amorphous InGaZnO4 with 6.9 OH groups/nm², surface Zn atom (bonded to 4 O; 2.6 Å below the adsorbate-free surface's top heavy atom) beside intact adsorbed ZrCl4, adsorbate coverage of 0.86 per nm² | r2SCAN+rVV10 (remark: one small patch, and a learned potential made the glass; the surface is metastable, as it has a lower form; a bond of the surface opens) | shortest Zn–O bond: 1.89 angstrom | maximum Zn–O bond length: 2.01 angstrom